With r2SCAN + Boltzmann transport with a constant relaxation time, we obtain for LaNi2Ge2 (space group I4/mmm) (r2SCAN structure) (remark: this method missed its lab check on Hall coefficients for a constant mean free path) an ordinary low-field Hall coefficient R<sub>H</sub> for B ∥ a at 295 K (negative for electrons) of 2.34 ×10⁻¹⁰ m³/C, a 295 K low-field ordinary Hall coefficient (B along c, electrons negative, holes positive) of -1.28 ×10⁻¹⁰ m³/C and a direction-averaged initial slope dρ_H/dB of the ordinary Hall resistivity at 295 K (negative if electron-like) of 1.13 ×10⁻¹⁰ m³/C.
Calculations on gaseous InCl2(NMe2) with PBE0-D3(BJ) yield an In-L bond length (L bound through Cl) of 2.310 Å, an In-L bond length (L bound through N) of 1.985 Å, an IAO charge on the central In of 1.03 e and a net Bader charge on the In center of 1.61 e.